First-principles data

orthorhombic perovskite PbZrO₃ in Pbam, Zn substitutional on Pb, on the 4g site with 4 O neighbours at a mean 2.50 Å
functional: hybrid DFT (HSE06)
nearest-neighbour distance d_NN of Zn (neighbour: O), charge +2: 2.02 angstrom
Zn displacement from the ideal lattice site, charge state +2: 0.65 angstrom
nearest-neighbour distance d_NN of Zn (neighbour: O), charge 0: 2.04 angstrom
Zn displacement from the ideal lattice site, charge state 0: 0.55 angstrom
nearest-neighbour distance d_NN of Zn (neighbour: O), charge -2: 2.84 angstrom
Zn displacement from the ideal lattice site, charge state -2: 0.36 angstrom